DFT results

Experiment gives ZnTe (F-43m) a density of 5.51 g/cm³ (300 K) and a cohesive energy of 2.25 eV per atom (298 K). Calculations on ZnTe (space group F-43m) with r2SCAN+rVV10 yield a theoretical density of 5.70 g/cm^3, an energy above the convex hull of competing phases of -363 meV/atom and a cohesive energy (E_coh) of 2.63 eV/atom.
Calculations on monoclinic Ba2SrAs2S6 (space group Cc, no. 9) with optB86b-vdW yield a theoretical density of 4.01 g/cm^3 and an energy above the convex hull of competing phases of 39 meV/atom.
Calculations on tetragonal ordered NbHg0.5Zn2.5 (space group P4/mmm, no. 123) with r2SCAN+rVV10 yield a theoretical density of 9.50 g/cm^3, an energy above the convex hull of competing phases of 82 meV/atom, a cohesive energy (E_coh) of 2.93 eV/atom and a N(EF) of 0.35 per eV per atom.
With DFT (r2SCAN), we obtain for tetragonal ThRh2Au (space group P4/mmm, no. 123) (without spin polarization) a theoretical density of 14.44 g/cm^3, a cohesive energy (E_coh) of 5.87 eV/atom and a N(EF) of 0.555 per eV per atom.
Calculations on Ho5Tm3Ir2Al2 (space group F-43m) with DFT (r2SCAN) yield a theoretical density of 9.93 g/cm^3, an energy above the convex hull of competing phases of 6 meV/atom and a N(EF) of 0.53 per eV per atom.
Calculations on tetragonal BaThSbS (space group P4/nmm, no. 129) with r2SCAN+rVV10 yield a theoretical density of 6.80 g/cm^3, an energy above the convex hull of competing phases of 30 meV/atom, a cohesive energy (E_coh) of 5.35 eV/atom and a N(EF) of 0.38 per eV per atom.
With DFT (r2SCAN), we obtain for monoclinic GaAlO3 (space group C2/m, no. 12) a theoretical density of 4.80 g/cm^3, an energy above the convex hull of competing phases of 26 meV/atom and a cohesive energy (E_coh) of 5.66 eV/atom.
With DFT (r2SCAN), we obtain for tetragonal Ca3MgCdO5 (space group I4mm, no. 107) a theoretical density of 4.36 g/cm^3, an energy above the convex hull of competing phases of 73 meV/atom and a cohesive energy (E_coh) of 5.04 eV/atom.